- S substituted for the threefold-coordinated N of a dangling bond backed by three Ga, near the interface of SiO2 with the polar faces of GaN, 1.1 Å into the GaN from interface 2, the N face, (000-1), of GaN against SiO2: HISS (remark: one site in one model; not checked against measurements) passivation reaction energy (negative if exothermic) exchanging atoms with orthorhombic S8 and N2 molecules (Fermi level at mid-gap of GaN) -0.97 eV